First-principles data

## Na₂RbFrOBr₂ (#107)
PBEsol results
total (electronic + ionic) dielectric constant: 7.4

## Ag₂H₆N₂IBr (#6)
r²SCAN+D4 results
total (electronic + ionic) dielectric constant: 7.2

## CsLiOsO4 (I-4)
PBEsol results
remark: doubtful
total (electronic + ionic) dielectric constant: 5.6

## CdMgGe₂P₄ (#82), lattice parameters set to MgCdSi₂P₄ values
PBEsol results
remark: doubtful
total (electronic + ionic) dielectric constant: 12.7

## YLi₂O₆I (#148), P = 16 GPa
r2SCAN results
total (electronic + ionic) dielectric constant: 11.3

## AuSiAs (R3m), +1.5% uniaxial strain along [11-20]
PBEsol results
remark: doubtful
total (electronic + ionic) dielectric constant: 14.0

## silver copper niobium telluride Ag₂CuNbTe₄ (#111)
PBEsol results
total (electronic + ionic) dielectric constant: 9.4

## Hf₃GeO₈ (#121)
PBEsol results
total (electronic + ionic) dielectric constant: 23.7

## sodium yttrium scandium sulfide Na₂YScS₄ (#10)
r2SCAN results
total (electronic + ionic) dielectric constant: 14.0

## rubidium scandium oxide RbScO₂ (#122)
PBEsol results
total (electronic + ionic) dielectric constant: 9.3

## Mg₂Cd₃S₃Se₂ (#160)
PBEsol results
total (electronic + ionic) dielectric constant: 8.7

## tetragonal yttrium niobate (#88)
r2SCAN results
total (electronic + ionic) dielectric constant: 18.6

## cesium sodium rhodium fluoride Cs₂NaRhF₆ (#225), under biaxial strain of +1.5% in the (001) plane
PBEsol results
total (electronic + ionic) dielectric constant: 7.4

## MgBaOS (#186)
r2SCAN results
total (electronic + ionic) dielectric constant: 9.2

## CaPbF6 (Fm-3m), at 4 GPa
SG4 results
total (electronic + ionic) dielectric constant: 6.0

## RbMg₄SbBi₂ (#123)
r2SCAN results
remark: doubtful
total (electronic + ionic) dielectric constant: 15.0

## rutile TiO2 (P42/mnm)
r²SCAN+D3(BJ)-ATM results
total (electronic + ionic) dielectric constant: 361.6
measured: static permittivity 100 (rutile, ceramic)

## CdZn5Se6 (P3m1)
r2SCAN results
total (electronic + ionic) dielectric constant: 9.5

## cadmium gallate (CdGa₂O₄) (#111), under biaxial strain of +2.4% in the (001) plane, other dimensions fixed
r²SCAN+D4 results
total (electronic + ionic) dielectric constant: 7.6

## CsCl-type potassium hydride, under biaxial strain of +2.4% in the (001) plane
r²SCAN+D4 results
total (electronic + ionic) dielectric constant: 10.8

## PdRb₂AsP (#11)
PBEsol results
remark: doubtful
total (electronic + ionic) dielectric constant: 12.4

## Ga₄Ba₂SeS₃Te₄ (#6)
r2SCAN results
total (electronic + ionic) dielectric constant: 10.8

## sodium thorium tin sulfide Na₂ThSnS₄ (#10)
PBEsol results
total (electronic + ionic) dielectric constant: 23.9

## yttrium tungsten nitride YWN₃ (#40)
PBEsol results
total (electronic + ionic) dielectric constant: 21.9

## strontium calcium sulfide SrCaS₂ (#166)
PBEsol results
total (electronic + ionic) dielectric constant: 11.6

## NbLa₂AsO₈ (#119), under biaxial strain of +2% in the (100) plane, other dimensions fixed
PBEsol results
total (electronic + ionic) dielectric constant: 14.0

## NaCuC2 (P4/mmm), -2% biaxial strain in the (110) plane
r2SCAN results
remark: doubtful
total (electronic + ionic) dielectric constant: 6.7

## sodium yttrium oxide (NaYO₂) (#194), uniaxial [112̄0] strain of +1%
PBEsol results
total (electronic + ionic) dielectric constant: 15.3

## francium potassium fluoride FrKF₂ (#166)
r²SCAN+D3(BJ) results
total (electronic + ionic) dielectric constant: 7.6

## Rb₃CsH₄Se₄ (#1), -3% uniaxial deformation along [100], cell otherwise fixed
r2SCAN results
total (electronic + ionic) dielectric constant: 5.7

## chalcopyrite AgAlS2 (I-42d), at 0.5 GPa
r2SCAN results
total (electronic + ionic) dielectric constant: 7.6

## beryllium cadmium zinc oxide Be₂CdZnO₄ (#156)
r²SCAN+D3(BJ)-ATM results
remark: doubtful
total (electronic + ionic) dielectric constant: 12.0